1. Au$_{2}$In (I4/mmm, #139): AM05 enthalpy of formation -0.15 eV/atom
2. Co$_{2}$SiZn (Cmmm, #65): PBEsol+DMFT maximum dynamically screened moment of a d shell in the paramagnetic state 0.174 Bohr magnetons, largest instantaneous d-shell magnetic moment 1.311 Bohr magnetons, quasiparticle mass renormalisation 1.435
3. BeMg$_{7}$Se$_{8}$ (P3m1, #156): mBEEF (remark: doubtful: it includes the strain energy of another functional's geometry) energy relative to the composition-weighted average of MgSe and BeSe in their P63mc forms 27.62 meV/atom
4. Hf$_{2}$RhZr (P4/mmm, #123), +1.6% axial strain in the [110] direction: PBEsol (remark: without LO-TO splitting) maximum zone-center phonon frequency (no LO-TO splitting) 189 1/cm
5. CdMgS$_{5}$Zn$_{3}$ (R3m, #160), ε$_{biax}$ = +2% in the (0001) plane: PBEsol (remark: without LO-TO splitting) maximum zone-center phonon frequency (no LO-TO splitting) 381 1/cm
6. AlCu$_{2}$GaS$_{4}$ (I$\bar{4}$, #82): PET-OMat-S (machine-learned potential) highest zone-center phonon frequency of the computed cell 419.5 1/cm
7. IrV$_{5}$ (Cmmm, #65): PBEsol θ$_{D}$ from the mean sound velocity 438.8 K
8. AlC$_{3}$Ge$_{3}$N (Pm, #6): HISS speed of sound (longitudinal, polycrystalline) 8.940 km s⁻¹, transverse wave speed c$_{T}$ in a polycrystalline solid 5.515 km s⁻¹, θ$_{D}$ from the mean sound velocity 805.1 K
9. Ga5PN2Sb2 (R3m): PET-OMAD-S (machine-learned potential) bulk modulus B$_{0}$ 72 GPa
10. Ca3PbF8 (Pm-3m): r²SCAN total (electronic + ionic) dielectric constant 10.2
11. Pb$_{5}$Se$_{4}$Te (R$\bar{3}$m, #166), ε$_{biax}$ = -2% in the (0001) plane: PBEsol strain-induced change in total energy 5.369 meV/atom, mean biaxial stress (tension positive) -1.488 GPa
12. Y8Si5C (I-4), +1.2% biaxial strain in the (001) plane: HSEsol volume per atom 23.1 Å³ per atom
13. AlNbO4 (I-4m2), -1% biaxial strain in the (001) plane: r²SCAN (001) out-of-plane strain 1.164 %
14. GePtTi (P6$_{3}$/mmc, #194): PET-OMAD-S (machine-learned potential) frequency of the lowest Γ-point optical mode (negative values denote imaginary frequencies) 63.35 1/cm
15. NaYS$_{2}$ (sodium yttrium sulfide) (P$\bar{3}$m1, #164): SOGGA calculated min. direct gap 2.779 eV
16. Au$_{4}$BaO$_{4}$Sr (I$\bar{4}$m2, #119): PBEsol electron effective mass m* 0.13 m0